Computed values

Crystal, Space group, Method, Result
Y₂Zn₂InAl, Cm, DFT-r2SCAN, net moment 0.04 μB/atom
ScIrF6, R-3, r2SCAN + spin-orbit coupling, valence split off energy 0.77 eV; valence spin splitting 0.00 meV; valence spin splitting coefficient α 0.00 eV Å; conduction spin splitting 0.00 meV; conduction spin splitting coefficient α 0.00 eV Å
La2Pd3Au, Fmmm, DFT-r2SCAN, colour CIELAB (L*) 74; colour CIELAB (a*) 0.00; colour CIELAB (b*) -3; colour CIELAB (C*) 3
Zr₂TiS₆, C2/m, r2SCAN+rVV10, gap slope with pressure -132 meV/GPa; calculated gap slope with log volume 3.98 eV; calculated least direct gap slope with log volume 3.78 eV; hydrostatic bulk modulus 30.2 GPa